First-principles data

[PBEsol on HSE06 geometries] monoclinic HfO₂ (P2₁/c), fluorine interstitial defect neighboring a sulfur-on-oxygen substitution (Fᵢ–S_{O}), charge 0, spin 1/2, on the O site with 3 Hf at a mean 2.08 Å, about C1 symmetry, nucleus: O with 4 Hf at 2.16 to 2.31 Å, 2.94 Å from the atom with the most spin (remark: this charge is never the stable one): Fermi contact hyperfine coupling a_iso of ¹⁷O = -9.04 MHz, anisotropic part b of the ¹⁷O hyperfine interaction (A∥ = a_iso + 2b) = -3.25 MHz, atomic spin population (Voronoi partitioning) = 0.024 electrons